Computed values

With LDA, we obtain for BaBiO2Cl in Cmcm an energy of formation of -2.3 eV per atom. Calculations on FeRu3Ga12 in Amm2 (+3.6% biaxial strain in the (001) plane) with PET-MAD-S 1.6 (machine-learned potential) yield an energy relative to the unstrained cell of 26.70 meV/atom and a mean in-plane stress, positive in tension of 6.660 GPa. With HSE06, we obtain for CdZnGe2Sb4 in I-4 a volume of 30 Å³ per atom. With PBEsol, we obtain for ZrWN in Imma an energy of formation of -0.8 eV per atom. Calculations on Sn5GeSi4 in Imm2 with LDA yield a hole mass (harmonic mean over directions) of 0.106 m_e. With HSE06, we obtain for Pb2CdSSe2 in I4mm a theoretical band gap of 0.4 eV. With HSE06, we obtain for Rb2FeRuO6 in R3m a largest spin moment on one atom of 1.834 μB. With HSE06, we obtain for Sc2B3N5 in Imm2 a theoretical band gap of 0.6 eV.